- low-density a-InGaZnO4 (ρ = 5.53 g/cm³), Ga atom (neighbours O at 1.81, 1.84 and 1.89 Å; H at 1.63 Å; nearest metal Ga at 2.99 Å; 1.63 Å from the defect) at an O vacancy holding one H (charge +1; as H on metal; the missing O was bonded to 1 In, 1 Ga and 1 Zn; nearest metals Ga at 1.7 Å, Zn at 2.0 Å, In at 2.3 Å, Ga at 2.8 Å and Ga at 3.3 Å): HSE06 ΔSCF on r²SCAN geometries (remark: not checked against measurements; a learned potential made the glass; includes a lasting rearrangement of the glass; without the cell's charged background, about 0.2 eV higher per unit of positive charge) Ga 2p core-level binding energy shift relative to the Ga average in the defect-free film 0.92 eV